DFT results

formula & system & method & remark & minimum B–H bond length [Å] & B-H bond length (max) [Å] & distance from B to the nearest surface Cu atom [Å] & B-Cu bond length to surface (max) [Å] & height relative to the topmost heavy atom of the surface before adsorption [Å] \\
\hline
clean Cu(111) & B atom (in BH2; bonded to 2 H, and to 3 Cu of the surface) of the adsorbed product of the step BH3 → BH2* + H*, coverage 1.14 per nm² & r2SCAN+rVV10 & the product may have lower forms & 1.19 & 1.27 & 2.01 & 2.12 & 1.5 \\